Formula  Symmetry  Theory  R2SCAN gap without the coupling [eV]
rhombohedral RbNaBr2  R-3m  DFT (r2SCAN)  4.85
monoclinic Zr2TiSnO8  P2  DFT (r2SCAN)  3.43
monoclinic AgCdBr3  P21/m  DFT (r2SCAN)  1.97
monoclinic Cs2Tl3InBr6  C2/m  DFT (r2SCAN)  2.72
triclinic C14H26N2O10  P1  DFT (r2SCAN)  5.20
β-zinc orthoarsenite  -  DFT (r2SCAN)  4.17
orthorhombic C8H12B2N4O5  P21212  DFT (r2SCAN)  3.63
triclinic C11H12O5  P-1  DFT (r2SCAN)  4.00
hexagonal CaMg2(SO4)3  P63/m  DFT (r2SCAN)  6.62
orthorhombic BaCdV2O7  Pnma  DFT (r2SCAN)  3.52
triclinic C5H12CuIN2S  P-1  DFT (r2SCAN)  3.18
orthorhombic KWSbO6  Ima2  DFT (r2SCAN)  3.43
rhombohedral K2Ge(IO3)6  R-3  DFT (r2SCAN)  3.66
LiScSnF6  P312  DFT (r2SCAN)  4.74
Cd2AsBr  I-42d  DFT (r2SCAN)  0.98
monoclinic Ga3HfCl7  Cm  DFT (r2SCAN)  2.94
trigonal Cs2LiScI6  P-3m1  DFT (r2SCAN)  2.49
monoclinic C4H6O4Zn  P21/c  DFT (r2SCAN)  5.50
orthorhombic Y2SnSe4  Cmcm  DFT (r2SCAN)  1.20
monoclinic C2H7O8PSr  P21/c  DFT (r2SCAN)  5.65
triclinic PdAu2F6  P-1  DFT (r2SCAN)  0.50
monoclinic C2H12Cl6N6Sn  C2/c  DFT (r2SCAN)  3.19
rhombohedral K4BaV6O18  R3c  DFT (r2SCAN)  3.43
orthorhombic Ca3CrN4  Pmn21  DFT (r2SCAN)  1.98